Calculated properties

Calculations on an O atom (bonded to 2 In and 1 Ga; 2.17 Å from the defect) at interstitial H (charge +1; as a hydroxyl; nearest metals In at 2.4 Å, In at 2.6 Å, Ga at 2.9 Å, Ga at 3.0 Å and Zn at 3.2 Å) in low-density a-InGaZnO₄ (ρ = 5.24 g/cm³) with HSE06 on r²SCAN geometries (remark: such values missed their lab check; a learned potential made the glass) yield a quadrupole coupling C_Q of ¹⁷O of -3.33 MHz. Calculations on an O atom (bonded to 3 In; 1.69 Å from the defect) at interstitial H (charge +1; as a hydroxyl; nearest metals In at 2.5 Å, In at 2.5 Å, In at 3.0 Å, In at 3.0 Å and In at 3.0 Å) in amorphous phase of In-Ga-Zn-O with 5:1:3 cation stoichiometry with r2SCAN meta-GGA (remark: such values missed their lab check; a learned potential made the glass) yield a quadrupole coupling C_Q of ¹⁷O of 2.96 MHz and a field-gradient asymmetry η of 0.70.